compound & symmetry & system & functional & remark & result & measured \\
\hline
Pt3TeSSe4 & P3m1, No. 156 & +1% isotropic strain within the (0001) plane & HSE06+D3(BJ) & doubtful: it relaxed to a cell whose proportions differ from the given one's by over 8% & volume 19.3 Å3/atom & - \\
Zr3TiAu4Al4 & C2/m, No. 12 & - & DFT-r2SCAN & - & total magnetic moment per atom 0.14 μB/atom & - \\
GaAs & - & +2.4% [111] uniaxial strain & Tersoff (force field) & - & strain energy per atom 4.012 meV/atom; σ_uniaxial (tensile > 0) 2.389 GPa & - \\
Fe3CoNi2Zn2N2 & Fmmm, No. 69 & - & DFT-PBEsol & - & bulk modulus B0 186 GPa & - \\
Sc3As2Se & Immm, No. 71 & - & DFT-PBEsol & - & DOS within ~0.2 eV of EF 0.306 states/eV per atom; polycrystalline shear modulus in the Voigt-Reuss-Hill approximation 60.76 GPa; VRH-averaged elastic modulus E 149.4 GPa; Poisson's ratio from the Hill-averaged bulk and shear moduli 0.230; vL (polycrystal) 5.828 km/s; transverse elastic wave velocity in the polycrystal 3.453 km/s & - \\
ZrHfZn4 & F-43m, No. 216 & - & HSE12s & - & volume 16.9 Å3/atom & - \\
Ti3RuNiCu & P4mm & - & DFT-PBEsol & - & volume 13.7 Å3/atom & - \\
SiC & C2/m, No. 12 & -3.6% [100] uniaxial strain & DFT-HSE06 & - & calculated Eg^dir 1.383 eV; strain energy per atom 19.80 meV/atom; σ_uniaxial (tensile > 0) -16.50 GPa & unstrained SiC (cubic, F-43m): smallest direct gap = 6.0 eV (300 K) \\
Mg2CdZnO4 & Cm & +0.5% biaxial strain in the (001) plane & DFT-PBEsol & - & strain energy per atom 0.296 meV/atom; average in-plane stress (tensile positive) 0.736 GPa & - \\
RbInGeBr6 & P312, No. 149 & - & DFT-PBEsol & - & polycrystalline shear modulus in the Voigt-Reuss-Hill approximation 4.33 GPa; VRH-averaged elastic modulus E 11.64 GPa; C11 23.98 GPa; C12 14.20 GPa; C13 9.38 GPa & - \\
Ti2W & I4/mmm, No. 139 & +3% isotropic strain within the (001) plane & DFT (LDA) & - & DOS within ~0.2 eV of EF 1.817 states/eV per atom; average electron speed at the Fermi level 2.425 10⁵ m/s & - \\
Hf3TiP4 & P3m1, No. 156 & at 7.5 GPa & DFT-r2SCAN & - & cell length a 3.567 Å; cell parameter along the c axis 12.04 Å; crystallographic density Dx 8.855 g cm⁻³; avg. NN distance rNN 2.511 Å; minimum first-shell distance around Ti 2.414 Å; longest center-to-vertex distance in the Ti coordination polyhedron 2.557 Å & - \\
SrAlPt2Ga4 & Amm2 & on the lattice of SrMgPt2Ga4 & DFT-HSE06 & - & calculated electronic band gap 0.00 eV & - \\
RuHCl6 & C2/m, No. 12 & at 2 GPa & v2-sregTM & - & largest on-site spin moment 1.658 μ_B & - \\
BaSrScNbO6 & Cm, No. 8 & -0.5% isotropic strain within the (001) plane & DFT-PBEsol & - & calculated electronic band gap 2.96 eV & - \\
LaGeS & P4/nmm, No. 129 & - & PET-MAD-S 1.6 (machine-learned potential) & - & formation enthalpy -1.61 eV per atom & - \\
HgAl2PbCl4 & C2/m, No. 12 & same cell size and shape as HgIn2PbCl4 & DFT-r2SCAN & - & DOS within ~0.2 eV of EF 0.156 states/eV per atom & - \\
Cd2GeSiAs4 & I-4, No. 82 & at 3 GPa & DFT-r2SCAN & without LO-TO splitting & highest optical phonon frequency at Γ 397 cm-1 & - \\
CaLa2Ir & R3m, No. 160 & at 6 GPa & PET-OMat-S (machine-learned potential) & without LO-TO splitting & highest optical phonon frequency at Γ 164 cm-1 & - \\
Pt2AgB & Cmmm, No. 65 & - & PET-MAD-S 1.6 (machine-learned potential) & - & volume 14.8 Å3/atom & - \\
KAgPtF6 & P312 & on the lattice of RbAgPtF6 & DFT-r2SCAN & - & lowest q = 0 optical phonon frequency ν_opt (minus sign if imaginary) 30.71 cm-1; relative permittivity εr (electronic contribution, averaged over directions) 2.213; directionally averaged long-wavelength refractive index 1.488; birefringence n∥ − n⊥ relative to the optic axis -0.130 & - \\
Mg3CdO4 & P-43m, No. 215 & - & DFT (LDA) & - & electron band mass 0.28 m0 & - \\
In3Al3N2As4 & P3m1 & - & DFT-PBEsol & without LO-TO splitting & highest optical phonon frequency at Γ 696 cm-1 & - \\
SrMo2O4 & I4_1/amd, No. 141 & - & WC & - & largest on-site spin moment 1.771 μ_B & - \\